Q: What does PBEsol+DMFT give for Fe6ZrGe4 (R-3m) (remark: not the ground state)?
A: The theoretical band gap is 0.00 eV.

Q: What does GGA-PBEsol give for Ag2 Al1 B1 O4 (I-4)?
A: The theoretical band gap is 0.77 eV.